Calculated properties

ZrS3 (space group P21/m), Co substituting for Zr, 1 in 8
functional: r2SCAN+rVV10
substitution energy: 6.25 eV

Ti2RhSi2 (space group P4/mbm), As substituting for Si, 1 in 12
functional: MS-PBEl
remark: doubtful: it includes the strain energy of another functional's geometry
substitution energy: 0.22 eV

Al8Ni6Zn (space group R-3), Cd-on-Al substitution (Cd_Al) (11-fold site), sublattice concentration 1/16
functional: rMS-RPBEl
remark: doubtful: it includes the strain energy of another functional's geometry
substitution energy: 1.44 eV

L12 TiPt3 (space group Pm-3m), Be substituting for Pt, 1 in 24
functional: r2SCAN
substitution energy: 1.05 eV

Cu6PdPt5 (space group P2/m), Al-on-Pt substitution (Al_Pt) (next to 8 Cu and 4 Pt), sublattice concentration 1/10
functional: PBEsol
substitution energy: -1.94 eV

rock-salt NSc, La-on-Sc substitution (La_Sc), sublattice concentration 1/16
functional: r2SCAN+D3(BJ)-ATM
substitution energy: 3.71 eV

CaRhZn (space group C2/m), Cd substituting for Zn, 1 in 12
functional: r2SCAN
substitution energy: 0.39 eV

Al5BaSc4 (space group P4/mmm), Ga-on-Al substitution (Ga_Al) (site 3 of 3), sublattice concentration 1/20
functional: r2SCAN
substitution energy: -0.26 eV

Al2In2P3Sb (space group R3m), As-on-Sb substitution (As_Sb), sublattice concentration 1/4
functional: PBEsol
substitution energy: -0.76 eV

NiTa3 (space group Pm-3n), Fe-on-Ni substitution (Fe_Ni), sublattice concentration 1/8
functional: PET-OMat-S (machine-learned potential)
substitution energy: 0.02 eV

Ga2Te5 (space group I4/m), In-on-Ga substitution (In_Ga), sublattice concentration 1/8
functional: TM
remark: doubtful: it includes the strain energy of another functional's geometry
substitution energy: 0.14 eV

HfMoPt4Si6 (space group Pm), Ga-on-Si substitution (Ga_Si) (next to 2 Hf, 2 Mo and 2 Pt), sublattice concentration 1/12
functional: HSE06
substitution energy: 0.67 eV

SrCa2Zn2 (space group P4/mbm), Mg substituting for Zn, 1 in 12
functional: HSE06
substitution energy: 0.42 eV

Ge2InSr5 (space group Fmmm), Pb-on-In substitution (Pb_In), sublattice concentration 1/4
functional: r2SCAN+rVV10
substitution energy: -0.93 eV

B5GaP6 (space group P1), Si-on-B substitution (Si_B) (site 3 of 5), sublattice concentration 1/10
functional: HSE06
substitution energy: 1.85 eV

BaCrO4 (space group I4_1/a), Mo-on-Cr substitution (Mo_Cr), sublattice concentration 1/10
functional: HSE06
substitution energy: -2.02 eV